Simulation summary

| Compound | Symmetry | Case | Theory | Calculated E_g [eV] |
|---|---|---|---|---|
| Cu₃Ru | P4/mmm | under +4.5% shear between [110] and [001] | LDA+SOC | 0.00 |
| ordered Hf₀.₅Zr₀.₅S₀.₅Se₁.₅ | P3m1 | (0001) biaxial strain, ε = -0.75% | HSE06 | 0.78 |
| GaIn6P7 | R3m | - | optB86b-vdW | 0.46 |
| GeSi2 | Cm | - | HSE06@PBE | 1.03 |